compound; system; theory; remark; (+2/+1) charge transition level above the VBM [eV]; (+2/+1) charge transition level below the CBM [eV]; (+1/0) charge transition level above the VBM [eV]; (+1/0) charge transition level below the CBM [eV]; (0/−2) charge transition level above the VBM [eV]; (0/−2) charge transition level below the CBM [eV]
tetragonal HfO2; nickel in an interstitial position (Ni_i); r²SCAN with HSE06 band edges; "a lower state may be missing; less sure for a partly filled d or f shell; the host's gap may be too narrow"; 3.59; 2.77; 4.67; 1.69; 4.89; 1.48